formula; symmetry; system; functional; E_form [eV/atom]
trigonal GaIn3Se2S2; No. 156; -; r2SCAN+D3(BJ); -0.7
GeBrI; -; 2D slab; rev-vdW-DF2; -0.7